HSE06 hybrid DFT gives an In atom (bonded to 6 O at 2.08 to 2.46 Å; 3.5 Å into the amorphous InGa3Zn2O8 from the interface) in a stack of a-HfO<sub>2</sub>/a-InGa<sub>3</sub>Zn<sub>2</sub>O<sub>8</sub> stack (remark: one small model of the interface) an intrinsic-atomic-orbital (IAO) charge of In (ground state) of 1.19 e.

HSE06 hybrid DFT gives an In atom (bonded to 5 O at 2.00 to 2.47 Å; 0.1 Å into the amorphous InGaZnO4 from the interface) in a stack of a-SiO<sub>2</sub>/a-InGaZnO<sub>4</sub> stack (model 2) (remark: one small model of the interface) an intrinsic-atomic-orbital (IAO) charge of In (ground state) of 1.34 e.

HSE06 hybrid DFT gives an In atom (bonded to 5 O at 2.06 to 2.27 Å; 3.3 Å from the defect's centre; 6.6 Å into the amorphous In3GaZn2O8 from the interface) at an O vacancy with added 2 H (charge +2; 6.0 Å into the amorphous In3GaZn2O8 from the interface) in a stack of a-Al<sub>2</sub>O<sub>3</sub>/a-In<sub>3</sub>GaZn<sub>2</sub>O<sub>8</sub> stack (remark: one small model of the interface; includes a wider rearrangement of the stack; the passivant doesn't stay bonded at the defect) an intrinsic-atomic-orbital (IAO) charge of In (ground state) of 1.15 e.

HSE06 hybrid DFT predicts that an In atom (bonded to 4 As at 2.63 to 2.64 Å; 6.7 Å into the InAs from the interface) in a stack of Al2O3 on In-terminated InAs(001) (remark: one small model of the interface) has an intrinsic-atomic-orbital (IAO) charge of In (ground state) of 0.26 e.